compound & system & functional & remark & defect level (+1/0) above EV of silicon [eV] & separation of the Si conduction-band bottom from the +1/0 charge-state transition level, E_CBM − ε [eV] & Et − Ev (+1/0), a-SiO2 [eV] & trap depth below the conduction band of amorphous SiO2, +1/0 transition [eV] & Et − Ev (+1/0), a-HfO2 [eV] & trap depth below the conduction band of amorphous HfO2, +1/0 transition [eV] \\
\hline
interstitial H near the interfaces of the Si(110)/SiO2/HfO2 stack & 1.2 Å into the Si from interface 1, the upper (110) face of Si against SiO2, bonded to 1 O at charge +1, bonded to 1 Si at charge -1 & HSE & one site in one model; a metastable level; its depth differs with its charge; this method missed its lab check & 1.03 & 0.10 & 4.57 & 2.91 & 3.88 & 1.67 \\